Calculated properties

Formula, Space group, Method, Remark, Formation energy per atom [eV per atom]
MgCdZn4Se6, Cm, MACE-MPA-0 (machine-learned potential), -, -0.79
MnCo2Pd, P3m1, rMS-RPBEl, doubtful: it includes the strain energy of another functional's geometry, 0.06
Hg3SSe2, P3m1, HSE06, doubtful: it includes the strain energy of another functional's geometry, -0.27
Sc2Ru6C (scandium ruthenium carbide), Fm-3m, LDA, -, -0.19
F2NbO8VZr2, Cm, AM05, doubtful: it includes the strain energy of another functional's geometry, -3.03
Rb4HfS4 (rubidium hafnium sulfide), I-42m, r²SCAN, -, -1.51
Ge2SeTe, Pmn21, rev-vdW-DF2, -, -0.15
RhSn2, Fm-3m, PBEsol, -, -0.45
Mn4Co2SiGe, P-4m2, PET-OMat-S (machine-learned potential), -, -0.30
Ge5Te6, R-3m, rev-vdW-DF2, -, -0.08
V2GaCl6 (vanadium gallium chloride), C2/m, N12, doubtful: it includes the strain energy of another functional's geometry, -0.99
CsLiOsO4 (cesium lithium osmium oxide), I-4, HSE06, -, -1.29
Li4Co3IrTe8 (lithium cobalt iridium telluride), R-3m, HSE06, doubtful: it includes the strain energy of another functional's geometry, -0.40
intermetallic YCuPb, P63/mmc, r2SCAN+rVV10, -, -0.47
Nb6FeBi2, P-62m, LDA, doubtful: it includes the strain energy of another functional's geometry, 0.08
intermetallic Sc4PdPt2Ga, R-3m, MACE-MPA-0 (machine-learned potential), -, -1.01
KMoBr6, R-3m, PBEsol, -, -0.93
CGeV3, Cmcm, r²SCAN, -, -0.56
Ba2Au4InSi3 (barium gold indium silicide), P-4m2, HSE06, -, -0.44
YScAl2N4, I-4m2, optB86b-vdW, doubtful: it includes the strain energy of another functional's geometry, -1.52
aluminum niobate, Cmcm, BLYP, -, -2.91
BaNbSbO6, P312, LDA, doubtful: it includes the strain energy of another functional's geometry, -2.62
ZrCo2NiSi5 (zirconium cobalt nickel silicide), P3m1, MACE-MPA-0 (machine-learned potential), -, -0.46
intermetallic RuCo3Ag, R3m, r²SCAN, -, 0.28